| crystal | symmetry | system | functional | remark | result |
|---|---|---|---|---|---|
| InPdPtLa | R3m, #160 | - | GGA-PBEsol | without LO-TO splitting | highest optical phonon frequency at Γ 178 cm-1 |
| CdSiP2 | I-42d | at 1 GPa | GGA-PBEsol | without LO-TO splitting | highest optical phonon frequency at Γ 485 cm-1 |
| Au3Hg2 | I4/mmm | - | GGA-PBEsol | without LO-TO splitting | highest optical phonon frequency at Γ 125 cm-1 |
| orthorhombic tridymite (silica) | C2221, #20 | +1% biaxial strain in the (001) plane | Tersoff (force field) | - | strain-induced change in total energy 1.392 meV/atom; average in-plane stress (σxx + σyy)/2 (tensile > 0) 1.403 GPa |
| CaZrN2 | R-3m | - | GGA-PBEsol | - | atomic volume 13 Å³/atom |
| ordered RuGa0.5Al0.5 | P4/mmm, #123 | - | r²SCAN | without LO-TO splitting | highest optical phonon frequency at Γ 325 cm-1 |
| Ga2CrTe4 | P-3m1, #164 | - | r²SCAN+rVV10 | - | density ρ 5.644 g cm⁻³; average nearest-neighbor distance ⟨dNN⟩ 2.654 Å; unit-cell parameter a 4.145 Å; cell length c 13.87 Å; average distance from the Te site to its first coordination shell 2.717 Å |
| LaRbKAsSe4 | P2/m, #10 | - | r²SCAN | - | density ρ 4.422 g cm⁻³; average nearest-neighbor distance ⟨dNN⟩ 2.981 Å; unit-cell parameter a 7.375 Å; b lattice parameter 4.260 Å; cell length c 8.203 Å; angle β between the conventional lattice vectors a and c 107.6 ° |
| ordered CdS0.4Te0.6 | R3m, #160 | - | r²SCAN | - | hole conductivity effective mass (directional harmonic mean) 0.241 m_0 |
| Zn4CdSe2Te3 | R3m, #160 | - | TASK | - | calculated bandgap energy 1.9 eV |
| Al2Ga2InP3Sb2 | Cm, #8 | - | r²SCAN | - | average electron effective mass 0.36 m_0 |
| OsBa2H6 | Fm-3m, #225 | - | r²SCAN+D3(BJ)-ATM | - | direction-averaged optical dielectric constant 4.177; n_avg (long-wavelength limit, mean over directions) 2.044; ne − no 0.000 |